Computed values

compound & symmetry & method & bulk modulus [GPa] \\
\hline
Zn$_{3}$Cu$_{2}$Ca & P6/mmm, no. 191 & r²SCAN+rVV10 & 89 \\